First-principles data

compound; symmetry; functional; binding energy Eb of the Frohlich hole polaron [meV]; Fröhlich polaron binding energy Ep (electron) [meV]
ZnAl2Te2Se2; C2; r2SCAN; 24; 14
orthorhombic Cu2ZnSiSe4; -; r2SCAN; 14; 6